Relaxed structures from a DFT study of Fe on Al's site at the Al core of the 90° Shockley partial in AlAs (F-43m)

They can include metastable forms and reference structures, such as a clean host or a free molecule. Learned potentials proposed many of the starting structures, and made any amorphous part.

The defect in the dipole's cell (Al287As288Fe, charge -1, net moment 4 μB), relaxed in r2SCAN:
576
Lattice="19.6482 -19.728 0.0167 22.0094 19.728 -0.0284 0 0 16.0645" pbc="T T T"
Al 22.731 -16.024 0.011
As 15.68 -13.557 0.011
Al 18.008 -12.731 0.011
As 10.992 -10.255 0.025
As 17.98 -10.269 0.008
Al 20.302 -9.449 0.006
As 20.344 -6.986 0.006
As 27.23 -7.002 0.002
Al 22.661 -6.159 0.002
Al 29.539 -6.22 0.022
Al 8.62 -6.058 0.023
As 36.275 -3.8 -0.007
As 22.798 -3.695 0
As 29.605 -3.75 0.018
As 8.533 -3.619 0.03
Al 3.813 -2.864 0.012
Al 18.208 -2.874 0.001
Al 1.1 0.416 0.013
Al 7.923 0.433 0.027
As 35.472 2.834 0.01
As 21.197 2.875 -0.005
Al 16.676 3.743 -0.003
Al 23.523 3.716 -0.007
Al 37.799 3.711 -0.014
As 30.654 6.125 0.04
As 16.751 6.189 0.006
As 23.636 6.174 0
Al 19.045 6.996 0.001
Al 25.965 6.996 0.006
Al 32.991 6.988 0.006
As 12.154 9.416 -0.011
As 19.065 9.45 0.007
As 26.003 9.458 0.002
Al 14.455 10.209 0.028
Al 21.365 10.282 -0.002
Al 28.331 10.298 0.014
As 21.322 12.742 -0.007
As 28.312 12.758 -0.002
Al 16.719 13.478 -0.002
Al 23.631 13.569 -0.01
As 23.506 16.028 -0.022
Al 18.882 16.828 -0.022
As 3.431 -0.415 0.07
Al 30.635 3.644 0.1
As 14.429 12.659 0.074
Al 31.921 -3.021 0.231
Al 13.954 0.583 0.238
As 32.474 -0.611 0.744
Al 11.608 0.555 1.317
As 34.777 -0.617 1.752
As 12.294 -3.599 1.855
As 28.852 -0.472 1.943
Al 24.373 0.431 1.935
As 10.965 2.908 1.915
As 16.974 -16.843 2.014
Al 19.29 -16.014 2.018
As 19.173 -13.558 2.016
As 26.061 -13.519 1.992
Al 14.481 -12.755 2.021
Al 21.486 -12.736 2.014
As 14.478 -10.278 2.015
As 21.452 -10.277 2.011
As 28.336 -10.279 1.996
Al 30.651 -9.531 2.009
Al 9.833 -9.373 2.035
Al 16.815 -9.444 2.018
Al 23.758 -9.448 2.011
As 30.643 -7.094 2.016
As 16.861 -6.978 2.022
As 23.791 -6.99 2.009
As 9.855 -6.888 2.02
Al 19.195 -6.159 2.015
Al 26.099 -6.186 2.006
Al 12.22 -6.045 1.972
As 5.016 -3.663 2.035
As 19.339 -3.696 2.018
As 26.2 -3.721 2.001
Al 35.149 -3.05 2.018
Al 21.673 -2.86 2.004
Al 28.504 -2.933 2.017
Al 7.355 -2.799 2.035
Al 14.691 -2.849 2.002
As 22.026 -0.408 1.986
Al 17.53 0.398 2.029
Al 39.318 0.432 1.97
As 4.22 2.869 1.999
As 17.765 2.862 2.005
As 24.696 2.881 1.992
Al 34.198 3.595 2.022
Al 20.064 3.7 2.007
Al 27.06 3.689 2.003
Al 6.482 3.761 1.964
Al 13.226 3.775 1.966
As 34.149 6.089 2.004
As 13.292 6.217 2.002
As 20.177 6.161 2.009
As 27.143 6.157 2.01
Al 8.714 7.005 1.955
Al 15.598 6.977 2.013
Al 22.484 7 2.008
As 15.61 9.424 2.032
As 22.522 9.462 2.008
As 29.52 9.459 2.022
Al 17.905 10.247 2.015
Al 24.839 10.294 2.008
As 17.865 12.703 2.017
As 24.811 12.757 2.002
Al 20.155 13.545 2.003
Al 27.135 13.604 2.002
As 20.033 16.005 1.988
Al 22.322 16.848 1.985
As 21.983 19.304 1.985
Al 32.933 -6.313 2.123
As 15.261 -0.44 2.057
Al 4.646 0.421 2.053
Al 29.488 6.976 2.051
As 7.015 -0.341 2.167
As 31.765 2.787 2.155
As 32.891 -3.874 2.266
Al 31.081 0.417 2.477
As 11.788 -0.399 3.657
Al 11.233 -2.785 3.9
As 38.111 -0.425 3.919
Al 27.704 0.42 3.899
Al 35.736 0.42 3.888
Al 9.867 3.772 3.938
As 20.439 -16.852 4.024
Al 22.743 -16.026 4.026
As 15.678 -13.566 4.024
As 22.628 -13.568 4.021
Al 18.007 -12.739 4.022
Al 24.927 -12.741 4.015
As 10.993 -10.268 4.035
As 17.982 -10.278 4.021
As 24.884 -10.288 4.016
Al 20.304 -9.455 4.019
Al 27.188 -9.498 4.008
Al 13.324 -9.404 4.023
As 27.187 -7.056 4.015
As 20.348 -6.994 4.017
As 13.352 -6.927 4.008
Al 29.501 -6.343 4.023
Al 22.661 -6.161 4.015
Al 15.705 -6.125 4.033
Al 8.695 -5.993 4.028
As 29.494 -3.921 4.008
As 36.281 -3.776 4.049
As 15.826 -3.661 4.046
As 22.793 -3.701 4.01
As 8.72 -3.483 4.03
Al 3.787 -2.873 4.028
Al 18.195 -2.857 4.028
Al 25.107 -2.877 4.005
As 3.437 -0.42 4.016
As 25.405 -0.42 3.976
Al 1.122 0.421 3.998
Al 14.08 0.379 4.026
Al 20.916 0.42 4.026
As 28.214 2.844 4.033
As 14.322 2.856 3.962
As 21.21 2.875 4.011
As 35.45 2.861 4.01
As 7.561 3.014 3.993
Al 16.616 3.678 4.004
Al 23.536 3.713 4.003
Al 37.795 3.703 3.987
As 16.72 6.14 4.019
As 9.855 6.223 3.957
As 23.65 6.177 4.011
Al 12.153 7.004 4.005
Al 19.021 6.967 4.015
Al 25.978 7.008 4.014
Al 32.992 6.973 4.019
As 12.148 9.445 4.016
As 19.052 9.426 4.019
As 26.025 9.479 4.013
Al 14.462 10.199 4.047
Al 21.353 10.267 4.015
Al 28.357 10.333 4.021
As 21.314 12.728 4.011
As 28.365 12.816 4.007
Al 16.72 13.493 4.033
Al 23.622 13.559 4.006
As 23.489 16.016 3.998
Al 18.878 16.849 3.987
As 18.579 -0.412 4.077
As 30.649 6.116 4.083
As 14.446 12.638 4.091
Al 30.621 3.636 4.151
Al 31.703 -3.045 4.269
Al 8.038 0.608 4.257
As 31.191 -0.625 4.802
Al 10.364 0.588 5.367
As 28.878 -0.617 5.78
As 34.804 -0.481 5.928
Al 39.298 0.42 5.937
As 10.974 2.927 5.929
As 16.955 -16.854 6.025
Al 19.278 -16.026 6.03
As 19.165 -13.567 6.032
As 26.061 -13.526 6.036
Al 14.516 -12.723 6.035
Al 21.48 -12.746 6.03
As 14.498 -10.258 6.026
As 21.445 -10.285 6.029
As 28.337 -10.281 6.017
Al 23.75 -9.458 6.021
Al 30.647 -9.511 6.042
Al 9.834 -9.391 6.043
Al 16.831 -9.441 6.03
As 16.878 -6.982 6.026
As 23.777 -7.003 6.024
As 9.845 -6.903 6.039
Al 19.209 -6.161 6.027
Al 26.086 -6.215 6.024
Al 12.199 -6.058 6.024
As 26.162 -3.762 6.021
As 5.01 -3.697 6.025
As 19.353 -3.703 6.023
As 12.253 -3.573 6.025
Al 28.469 -3.039 6.005
Al 21.685 -2.865 6.022
Al 35.123 -2.947 6.038
Al 7.334 -2.811 6.021
As 22.041 -0.416 6.026
Al 24.356 0.442 6.004
As 4.215 2.874 6.024
As 17.743 2.861 6.018
As 24.681 2.891 6.019
Al 13.262 3.714 5.977
Al 20.056 3.691 6.015
Al 27.032 3.711 6.019
Al 6.491 3.751 6.027
As 13.288 6.17 6
As 20.171 6.155 6.022
As 27.134 6.173 6.029
As 34.196 6.166 6.027
Al 8.716 6.998 5.977
Al 15.589 6.962 6.029
Al 22.483 6.99 6.018
As 22.519 9.452 6.021
As 29.513 9.472 6.037
Al 17.905 10.232 6.028
Al 24.837 10.281 6.02
As 17.875 12.684 6.029
As 24.802 12.742 6.013
Al 20.157 13.55 6.016
Al 27.126 13.577 6.01
As 20.033 16.014 6
Al 22.323 16.856 6.003
As 21.998 19.315 5.974
As 30.641 -7.069 6.053
Al 32.942 -6.305 6.11
Al 14.667 -2.802 6.061
As 6.748 -0.411 6.098
Al 4.476 0.41 6.06
Al 17.371 0.411 6.069
Al 34.274 3.703 6.052
Al 29.476 6.995 6.066
As 15.607 9.412 6.052
As 32.907 -3.863 6.197
As 14.988 -0.352 6.179
As 31.942 2.837 6.175
Al 32.593 0.458 6.489
As 10.223 -0.407 7.675
Al 10.845 -2.788 7.94
Al 27.943 0.425 7.916
Al 35.959 0.4 7.889
Al 9.883 3.756 7.946
As 20.431 -16.855 8.04
Al 22.733 -16.026 8.043
As 15.682 -13.561 8.045
As 22.631 -13.562 8.038
Al 18.009 -12.735 8.043
Al 24.921 -12.701 8.029
As 17.983 -10.273 8.041
As 24.897 -10.25 8.031
Al 20.305 -9.451 8.038
Al 27.208 -9.46 8.024
Al 13.33 -9.422 8.035
As 13.373 -6.952 8.014
As 20.348 -6.989 8.038
As 27.23 -7.003 8.034
Al 22.664 -6.159 8.035
Al 15.723 -6.148 8.034
As 36.273 -3.8 8.026
As 15.859 -3.692 8.028
As 22.804 -3.695 8.031
Al 3.82 -2.863 8.044
Al 18.216 -2.872 8.032
Al 25.122 -2.863 8.024
As 18.583 -0.427 8.024
As 25.564 -0.415 7.952
As 38.259 -0.435 7.975
Al 1.099 0.415 8.045
Al 20.898 0.423 8.013
As 35.471 2.834 8.043
As 7.625 2.876 8.009
As 21.197 2.876 8.027
As 28.244 2.865 8.006
As 14.4 3.007 8.014
Al 16.683 3.749 8.03
Al 23.524 3.716 8.026
Al 37.799 3.708 8.019
As 9.852 6.204 7.98
As 16.753 6.194 8.039
As 23.637 6.175 8.032
Al 12.158 6.972 8.009
Al 19.047 6.999 8.033
Al 25.966 6.995 8.038
Al 32.991 6.983 8.038
As 12.153 9.415 8.021
As 19.067 9.452 8.039
As 26.002 9.457 8.034
Al 21.367 10.283 8.03
Al 28.331 10.289 8.046
As 21.324 12.743 8.026
As 28.303 12.752 8.03
Al 16.718 13.478 8.031
Al 23.633 13.57 8.023
As 23.513 16.028 8.01
Al 18.879 16.827 8.011
As 10.992 -10.259 8.058
Al 29.539 -6.221 8.054
Al 8.62 -6.117 8.053
As 29.605 -3.75 8.051
As 8.52 -3.663 8.054
As 3.433 -0.417 8.101
Al 7.93 0.397 8.066
Al 30.635 3.643 8.133
As 30.653 6.124 8.073
Al 14.455 10.209 8.06
As 14.428 12.658 8.106
Al 31.92 -3.021 8.263
Al 13.973 0.605 8.281
As 32.474 -0.611 8.776
Al 11.649 0.592 9.4
As 34.776 -0.617 9.785
As 12.263 -3.571 9.898
As 10.966 2.926 9.949
As 16.975 -16.845 10.046
Al 19.291 -16.015 10.049
As 19.174 -13.559 10.048
As 26.062 -13.524 10.019
Al 21.487 -12.737 10.045
As 14.48 -10.281 10.047
As 21.454 -10.277 10.043
As 28.336 -10.279 10.027
Al 30.651 -9.531 10.041
Al 16.817 -9.448 10.049
Al 23.759 -9.448 10.042
As 30.643 -7.094 10.048
As 23.792 -6.99 10.041
Al 19.2 -6.161 10.046
Al 26.101 -6.186 10.039
Al 12.203 -6.053 9.993
As 19.346 -3.698 10.046
As 26.201 -3.721 10.034
Al 21.679 -2.859 10.034
Al 28.505 -2.933 10.05
Al 14.708 -2.823 10.021
As 28.852 -0.472 9.976
As 22.028 -0.408 10.017
Al 24.375 0.431 9.966
Al 39.317 0.431 10.001
As 4.223 2.869 10.03
As 17.767 2.866 10.039
As 24.697 2.881 10.024
Al 20.067 3.703 10.04
Al 27.061 3.688 10.035
Al 6.488 3.754 9.992
Al 13.232 3.784 10.003
As 34.149 6.089 10.038
As 13.293 6.224 10.036
As 20.178 6.163 10.042
As 27.143 6.157 10.043
Al 8.713 7.006 9.986
Al 15.601 6.979 10.047
Al 22.486 7.001 10.041
As 22.523 9.463 10.04
Al 17.906 10.248 10.048
Al 24.841 10.295 10.042
As 17.866 12.704 10.049
As 24.813 12.758 10.035
Al 20.156 13.546 10.035
Al 27.138 13.6 10.043
As 20.034 16.005 10.019
Al 22.323 16.848 10.015
As 21.983 19.303 10.016
Al 14.482 -12.758 10.053
Al 9.834 -9.385 10.072
As 16.865 -6.981 10.052
As 9.847 -6.896 10.063
As 5.034 -3.665 10.063
Al 35.148 -3.05 10.051
Al 7.371 -2.793 10.108
As 15.27 -0.424 10.097
Al 4.643 0.42 10.085
Al 17.543 0.403 10.065
Al 34.197 3.595 10.055
Al 29.488 6.974 10.084
As 15.611 9.426 10.064
As 29.518 9.457 10.057
Al 32.933 -6.313 10.156
As 7.019 -0.343 10.206
As 31.765 2.787 10.188
As 32.89 -3.875 10.299
Al 31.081 0.416 10.51
As 11.784 -0.387 11.718
Al 27.704 0.42 11.931
Al 35.736 0.42 11.921
Al 24.927 -12.741 12.043
As 24.884 -10.288 12.047
Al 27.189 -9.498 12.04
Al 13.323 -9.395 12.046
As 27.187 -7.056 12.047
As 20.348 -6.994 12.05
As 13.348 -6.915 12.028
Al 22.661 -6.161 12.047
As 29.494 -3.921 12.041
As 22.793 -3.701 12.043
Al 18.199 -2.857 12.049
Al 25.108 -2.877 12.038
Al 11.237 -2.774 11.999
As 3.435 -0.42 12.045
As 25.405 -0.42 12.009
As 38.111 -0.425 11.951
Al 1.121 0.422 12.028
As 14.323 2.857 11.997
As 21.211 2.876 12.044
As 35.45 2.862 12.042
As 7.556 3.019 12.027
Al 16.618 3.679 12.039
Al 23.537 3.714 12.036
Al 37.795 3.703 12.02
Al 9.861 3.778 11.977
As 9.854 6.228 11.989
As 23.651 6.178 12.044
Al 12.152 7.006 12.04
Al 19.022 6.968 12.048
Al 25.979 7.009 12.048
As 12.148 9.447 12.049
As 26.026 9.48 12.047
Al 21.354 10.268 12.048
As 21.315 12.728 12.043
As 28.366 12.818 12.046
Al 23.623 13.56 12.04
As 23.492 16.017 12.024
Al 18.878 16.849 12.018
As 20.439 -16.852 12.055
Al 22.743 -16.025 12.057
As 15.678 -13.566 12.056
As 22.628 -13.567 12.052
Al 18.007 -12.739 12.055
As 10.994 -10.265 12.073
As 17.983 -10.278 12.053
Al 20.304 -9.455 12.051
Al 29.501 -6.343 12.056
Al 15.704 -6.122 12.056
Al 8.696 -5.988 12.081
As 36.281 -3.776 12.081
As 15.831 -3.66 12.059
As 8.723 -3.479 12.09
Al 3.791 -2.872 12.06
As 18.586 -0.412 12.11
Al 14.083 0.38 12.074
Al 20.921 0.421 12.058
As 28.214 2.844 12.066
As 16.721 6.141 12.052
As 30.649 6.118 12.116
Al 32.992 6.975 12.054
As 19.053 9.427 12.051
Al 14.462 10.2 12.079
Al 28.358 10.334 12.058
As 14.447 12.638 12.123
Al 16.72 13.494 12.065
Al 30.622 3.637 12.183
Al 31.703 -3.045 12.302
Al 8.038 0.615 12.299
As 31.191 -0.625 12.835
Al 10.348 0.6 13.432
As 28.878 -0.617 13.813
As 28.338 -10.279 14.05
Al 28.468 -3.039 14.038
As 34.805 -0.481 13.961
Al 24.356 0.443 14.036
Al 39.3 0.421 13.969
As 10.974 2.941 13.962
Al 13.262 3.716 14.013
Al 20.056 3.691 14.048
As 13.289 6.173 14.034
Al 8.716 7 14.011
As 24.802 12.742 14.047
Al 20.158 13.551 14.048
As 20.034 16.015 14.03
Al 22.325 16.856 14.032
As 22 19.316 14.005
As 16.955 -16.853 14.057
Al 19.279 -16.025 14.063
As 19.165 -13.566 14.065
As 26.058 -13.517 14.066
Al 14.516 -12.717 14.064
Al 21.48 -12.745 14.062
As 14.495 -10.251 14.053
As 21.444 -10.284 14.062
Al 23.75 -9.458 14.053
Al 30.647 -9.51 14.076
Al 9.835 -9.372 14.08
Al 16.829 -9.436 14.06
As 30.641 -7.069 14.085
As 16.874 -6.977 14.054
As 23.776 -7.003 14.057
As 9.855 -6.885 14.083
Al 32.942 -6.304 14.143
Al 19.205 -6.159 14.057
Al 26.085 -6.215 14.057
Al 12.21 -6.021 14.052
As 26.161 -3.762 14.055
As 5 -3.692 14.055
As 19.348 -3.702 14.053
As 12.283 -3.563 14.079
Al 21.68 -2.865 14.053
Al 35.124 -2.947 14.07
Al 7.328 -2.812 14.099
Al 14.661 -2.82 14.078
As 6.739 -0.405 14.13
As 22.042 -0.416 14.059
Al 4.474 0.412 14.092
Al 17.372 0.409 14.102
As 4.21 2.876 14.055
As 17.744 2.86 14.051
As 24.682 2.891 14.052
Al 27.032 3.712 14.052
Al 34.274 3.705 14.085
Al 6.481 3.762 14.058
As 20.172 6.154 14.055
As 27.135 6.175 14.062
As 34.197 6.167 14.06
Al 15.59 6.963 14.062
Al 22.482 6.99 14.051
Al 29.478 7 14.099
As 15.608 9.413 14.084
As 22.518 9.452 14.054
As 29.517 9.476 14.072
Al 17.906 10.233 14.06
Al 24.837 10.282 14.054
As 17.875 12.685 14.061
Al 27.125 13.583 14.05
As 32.908 -3.862 14.23
As 15 -0.365 14.211
As 31.943 2.838 14.207
Al 32.593 0.459 14.522
As 10.155 -0.423 15.687
Al 27.943 0.425 15.948
Al 35.96 0.4 15.921
As 13.372 -6.951 16.043
Fe 10.877 -2.766 15.992
As 25.563 -0.415 15.985
As 38.261 -0.435 16.008
Al 20.896 0.422 16.046
As 7.611 2.903 16.041
As 28.245 2.865 16.038
As 14.396 2.991 16.046
Al 9.88 3.755 15.984
As 9.852 6.205 16.014
Al 12.158 6.973 16.043
As 20.429 -16.854 16.073
As 22.631 -13.561 16.071
Al 24.921 -12.699 16.063
As 24.896 -10.249 16.064
Al 27.209 -9.46 16.057
Al 13.33 -9.414 16.065
Al 15.718 -6.142 16.065
As 15.859 -3.69 16.061
Al 25.118 -2.863 16.056
As 18.583 -0.429 16.058
